DFT results

When a free-standing 0.43 nm diameter [110] nanowire of W (wolfram) (space group Im-3m) (4 atoms/cell) is calculated with r2SCAN, the share of the bulk's bonds lost in the ideal cut (bonds of up to 3.3 Å) is 64 % and the share of undercoordinated atoms in the ideal cut is 100 %.
When a free-standing 1.69 nm diameter [110] nanowire of Ir (space group Fm-3m) (43 atoms per repeat) is calculated with r2SCAN, the share of the bulk's bonds lost in the ideal cut (bonds of up to 3.27 Å) is 14 % and the share of undercoordinated atoms in the ideal cut is 47 %.
We ran r2SCAN on a free-standing 1.06 nm diameter [100] nanowire of RhSi (space group P213) (32 atoms per repeat, as Rh16Si16) and found that its share of the bulk's bonds lost in the ideal cut (bonds of up to 2.98 Å) is 25 % and its share of undercoordinated atoms in the ideal cut is 69 %.
We ran r2SCAN on a free-standing 0.46 nm diameter [110] nanowire of Al (aluminium) (space group Fm-3m) (3 atoms/cell) and found that its share of the bulk's bonds lost in the ideal cut (bonds of up to 3.38 Å) is 56 % and its share of undercoordinated atoms in the ideal cut is 100 %.